{"formula": "Cd₂PbSe₃ (cadmium lead selenide)", "sg": "No. 119", "xc": "PBE+D3(BJ)", "volume [Å^3/atom]": 32.5}
{"formula": "Sn₂WSiO₈", "sg": "No. 160", "xc": "PBEsol", "volume [Å^3/atom]": 26.6}